DFT results

## Ga2Al3P3As2 (space group R3m, #160)
SevenNet-l3i5 (machine-learned potential) results
remark: without LO-TO splitting
top zone-centre optical mode: 405 cm^-1